Calculations on Mo4SeTe7 (P3m1) with LDA (remark: doubtful: it includes the strain energy of another functional's geometry) yield a formation energy of -0.33 eV per atom.
With MACE-MPA-0 (machine-learned potential), we obtain for KCeTiO4 (P4/nmm) a lowest optical phonon at the zone centre (negative if imaginary) of 49.66 cm⁻¹.